Simulation summary

With r²SCAN, we obtain for a substitutional manganese impurity at the gallium site paired with a hydrogen interstitial in wurtzite gallium nitride (charge 0, C3v symmetry, local vibrational mode: the highest of 3, mainly a stretch of N-H) a 1D anharmonic fundamental frequency along this mode of 3241 cm⁻¹, a ν$_{anh}$(0→2) of 6333 cm⁻¹, a ν$_{anh}$(0→1) with D replacing H of 2389 cm⁻¹, an anharmonic isotopic frequency ratio ν_H/ν$_D$ of 1.357 and a relative anharmonic shift from the harmonic wavenumber of -4.6 %.
With DD-PBE0 on HSE06 geometries, we obtain for a substitutional nitrogen impurity at the oxygen site in ferroelectric orthorhombic hafnium oxide (charge 0, spin 1/2, on the O site with 3 Hf at a mean 2.10 Å, about C1 symmetry, nucleus: O with 3 Hf at 2.03 to 2.14 Å, 2.81 Å from the atom with the most spin) (remark: the electron may be partly the host's own) a ¹⁷O isotropic hyperfine coupling constant of -9.19 MHz, a ¹⁷O dipolar hyperfine coupling T (A∥ = a$_{iso}$ + 2T) of -4.08 MHz, a ¹⁷O quadrupolar coupling constant C$_Q$ of 1.93 MHz and an atomic spin population (Voronoi partitioning) of 0.023 electrons.
Calculations on Cr on Al's site in alpha-Al2O3 in R-3c (charge 0, spin 3/2, about C3 symmetry, nucleus: Cr with 6 O at 1.94 to 1.99 Å, part of the defect and with the most spin) with DD-PBE0 on HSE06 geometries (remark: not checked against measurements) yield a ⁵³Cr quadrupole coupling constant of -0.87 MHz.
Calculations on a chlorine interstitial in cubic Cu (copper) in Fm$\bar{3}$m (in equilibrium with Cl$_2$ at 1 bar, compound phases excluded) with r²SCAN (remark: not checked against measurements; the small cell strains the interstitial, raising its energy) yield a log₁₀ solubility of Cl (Cl/host atomic ratio) at 100 °C of -59.9, a log₁₀ solubility of Cl (Cl/host atomic ratio) at 400 °C of -35.2 and a log₁₀ solubility of Cl (Cl/host atomic ratio) at 800 °C of -23.8.
Calculations on an O atom (in C6H20HfLaN3O2; bonded to 2 H and La; donating an H bond to O) of the adsorbed product of the step La-O-H* + Hf(NMe2)4 → La-O-Hf(NMe2)3* + HNMe2 (earlier: LaCp3 binds at O-H and loses Cp as CpH, then H2O replaces the grafted group's Cp with OH, releasing CpH (twice)) on (101)-oriented α-cristobalite SiO$_2$ with a single-silanol surface concentration of 4.9 × 10¹⁴ cm⁻² (adsorbate coverage of 0.61 per nm²) with r2SCAN ΔSCF on r2SCAN+rVV10 geometries (remark: not checked against measurements; the product may have lower forms) yield an initial-state part of BE(O 1s) − BE(1s of O bonded to 2 H in H$_2$O gas) of 1.36 eV.
Calculations on H loss from SiH$_2$N(CH$_3$)$_2$* to give SiHN(CH$_3$)$_2$* and H* on the Si-terminated (10$\bar{1}$1) facet of hexagonal-phase MoSi$_2$ with r2SCAN+rVV10//rev-vdW-DF2 (remark: not checked against measurements; the surface itself rearranges) yield a ΔE$_{rxn}$ (species adsorbed separately) of -0.56 eV.
With PBE0-D3(BJ) on r2SCAN+rVV10 geometries, we obtain for one H2O molecule in TiO$_2$ in non-crystalline form (at the limiting aperture of a single model cell, centered 1.59 Å from the closest atom of the undeformed glass, with a nearest contact of 1.38 Å from diffusant H to network O) (remark: not checked against measurements; a learned potential made the glass; bonds of the glass change; for the intact gas, which may also react with the glass; the gas reacts beyond the saddle; a lower path may be missing) a percolation barrier for permeation through the glass, measured from the free gas of 2.12 eV and an E$_{TS}$ − E$_{min}$ for diffusion (TS: highest point of the easiest path through the glass, min: lowest-energy site) of 3.01 eV.
With LDA on rescaled PBEsol geometries, we obtain for the A-B-A-B sequence of close-packed steps on the (0001)-oriented surface of hexagonal Ru (ruthenium) in P6$_3$/mmc (single-layer height, without reconstruction) (remark: not checked against measurements; not converged with the slab's thickness or the k-mesh; not resolved from the numerical error) a step-step repulsion strength A (energy per length A/w² at step spacing w) of 196 meV Å.
Calculations on a substitutional silicon impurity at the arsenic site in CuAu-I Ga$_{0.5}$Al$_{0.5}$As (ordered alloy, at the chemical-potential limit that minimizes the defect formation energy, μ_Si = 0 eV and μ_As = -0.9 eV referenced to the elements) with r2SCAN with HSE06 band edges (remark: not checked against measurements) yield a formation energy at the VBM for charge state 0 of 1.47 eV, a formation energy at the VBM for charge state -1 of 1.57 eV and a defect formation energy with E$_F$ halfway between the VBM and CBM of 0.65 eV.
Calculations on the gas-phase dissociation GeF4(PMe3)⁺ (in loosely held pieces) → GeF3(PMe3)⁺ (as loosely held pieces) + F with ωB97M-V//ωB97X-D3(BJ) (remark: not checked against measurements) yield a ΔE$_{diss}$(0 K) of 1.78 eV.
Calculations on Si$_3$Ge in the P-4m2 structure with 6.25% substitution of Ge by Al (7.5×10²⁰ cm⁻³) (periodically doped ordered alloy, neutral impurities, r2SCAN cell parameters from before doping, excluding SOC) with LAK on r2SCAN geometries (remark: the same calculation in HSE06 missed its lab check) yield an optical effective mass of holes m*$_{opt}$ of 0.366 m₀ and an unscreened Drude plasma energy of 1.68 eV.
Calculations on the (10$\bar{1}$0) face of β-Si$_3$N$_4$, initially adsorbate-free, following HCl uptake of 1.5 molecules/nm² (surface unit cell of 1.32 nm²) with r2SCAN+rVV10 (remark: a rebuilt layer, which a real surface needn't reach) yield an average Bader charge on added H atoms coordinated to 1 N of 0.45 e and a mean H-N bond distance for added H coordinated to 1 N of 1.016 Å.